Simulation summary

Ti3Mn2RuSi3 (131) surface in Amm2, terminated by 2 Si, with 2 Ti beneath; r2SCAN meta-GGA; E_vac − E_F: 4.54 eV
BaPt2O6 (10-12) surface in P-31m, terminated by a half layer of BaO2, with O beneath; r2SCAN meta-GGA; E_vac − E_F: 5.28 eV
HfAuGa (10-10) surface in P-6m2, Au-terminated, with Hf beneath; r2SCAN meta-GGA; E_vac − E_F: 5.15 eV
LaZnIn5 (001) surface in P4/mmm, terminated by a half layer of Zn, with 2 In beneath; r2SCAN meta-GGA; E_vac − E_F: 4.16 eV
V3AlC2 in P63/mmc, (10-10) surface, ending in 0.5 Al (out of VAl) over V (out of VC), C (out of VC), VAl0.5 (out of VAl) and VC; r2SCAN meta-GGA; E_vac − E_F: 4.26 eV
ThCr2Si2-type SrPd2Sb2 (101) surface, Pd-terminated, with Sb beneath; r2SCAN meta-GGA; E_vac − E_F: 4.83 eV
ZrCoGa (11-21) surface in P-62m, terminated by 2 Co, with 2 Zr beneath; r2SCAN meta-GGA; E_vac − E_F: 3.96 eV
Sc6RhTe2 (11-20) surface in P-62m, terminated by 2 Sc, with RhTe2 beneath; r2SCAN meta-GGA; E_vac − E_F: 3.00 eV
Cu2ZnGeTe3S (10-1) surface in Cm, Ge-terminated, with Te2S beneath; r2SCAN+rVV10; E_vac − E_F: 4.60 eV
YPd2Ge (010) surface in Pnma, terminated by a half layer of Pd, with YGe beneath; r2SCAN meta-GGA; E_vac − E_F: 3.83 eV
AuBe5-type ZrCu5 (100) surface, Cu-terminated, with 2 Cu beneath; r2SCAN meta-GGA; E_vac − E_F: 4.58 eV
CaPd3P in Aea2, (011) surface, ending in half a plane of Pd over Pd and P; r2SCAN meta-GGA; E_vac − E_F: 4.22 eV
CaLa2Ag3 (001) surface in P4/mmm, terminated by a half layer of Ca, with Ag beneath; r2SCAN meta-GGA; E_vac − E_F: 2.36 eV
LaCo2B2 (103) surface in I4/mmm, Co-terminated, with LaB2 beneath; r2SCAN meta-GGA; E_vac − E_F: 3.53 eV
MgRh3 (010) surface in Imm2, terminated by 2 Rh, with MgRh beneath; r2SCAN meta-GGA; E_vac − E_F: 5.15 eV
Ni2AlO4 (110) surface in Fd-3m, NiO2-terminated, with NiAlO2 beneath; r2SCAN meta-GGA; E_vac − E_F: 5.90 eV
L12 TiCo3 (100) surface, terminated by 2 Co, with TiCo beneath; r2SCAN meta-GGA; E_vac − E_F: 4.09 eV
YB12 (111) surface in Fm-3m, terminated by 3 B, with Y beneath; r2SCAN meta-GGA; E_vac − E_F: 4.64 eV [expt.: YB12 (Fm-3m): work function = 4.59 eV (298 K)]
Ni3GeS4 (100) surface in C2, S-terminated, with S and 2 Ni beneath; r2SCAN meta-GGA; E_vac − E_F: 5.47 eV
LaY4In5 (100) surface in P4/mmm, terminated by 3 In (out of 5 In), with LaY4 beneath; r2SCAN meta-GGA; E_vac − E_F: 3.73 eV
ThZn4 (112) surface in I4/mmm, Zn-terminated, with ThZn2 beneath; r2SCAN meta-GGA; E_vac − E_F: 3.84 eV
Hf2Zn (001) surface in I4/mmm, Zn-terminated, with Hf beneath; r2SCAN meta-GGA; E_vac − E_F: 3.92 eV
Sr3Mg4In4 in Immm, (001) surface, ending in Sr over 2 Mg; r2SCAN meta-GGA; E_vac − E_F: 2.60 eV
Sr2Mn3As2O2 in I4/mmm, (001) surface, ending in half a plane of Sr over As; r2SCAN meta-GGA; E_vac − E_F: 1.51 eV
La5ZnTe4 (100) surface in I4/m, terminated by a half layer of LaZn, with LaTe beneath; r2SCAN+rVV10; E_vac − E_F: 2.83 eV
Sc4SiSe3 (101) surface in I4/mmm, ScSe-terminated, with ScSi beneath; r2SCAN meta-GGA; E_vac − E_F: 3.17 eV
TiPtAl (0001) surface in P6_3/mmc, PtAl-terminated, with Ti beneath; r2SCAN meta-GGA; E_vac − E_F: 4.63 eV
Sr2AuGa7 (100) surface in P4mm, SrAuGa3-terminated, with SrGa4 beneath; r2SCAN meta-GGA; E_vac − E_F: 3.81 eV
ordered Hf0.75Zr0.25N (10-11) surface in P6_3/mmc, terminated by Zr (out of ZrN), with N, N (out of HfN2), Hf, HfN (out of HfN2), Zr (out of ZrN), Hf, N (out of ZrN), N, 2 N (out of HfN2), Hf, Hf, Hf, HfN (out of HfN2) and N beneath; r2SCAN meta-GGA; E_vac − E_F: 2.82 eV
famatinite Cu3SbS4 in I-42m, (102) surface, ending in S over Cu3SbS2; r2SCAN meta-GGA; E_vac − E_F: 5.38 eV
CuSbSe (201) surface in Pnma, Cu-terminated, with Sb beneath; r2SCAN meta-GGA; E_vac − E_F: 4.52 eV
NiAs-type NiSb (10-11) surface, Sb-terminated, with Ni beneath; r2SCAN meta-GGA; E_vac − E_F: 4.65 eV